Computed values

| Crystal | Symmetry | Method | Result |
|---|---|---|---|
| monoclinic C<sub>6</sub>H<sub>4</sub>CuN<sub>6</sub>O<sub>4</sub> | C2/m | HSE06 | maximum absolute local magnetic moment on Cu (atomic-sphere integration) 0.72 Bohr magnetons |
| monoclinic K<sub>3</sub>Ce(PO<sub>4</sub>)<sub>2</sub> | P2<sub>1</sub>/m | HSE06 | maximum absolute local magnetic moment on Ce (atomic-sphere integration) 0.94 Bohr magnetons |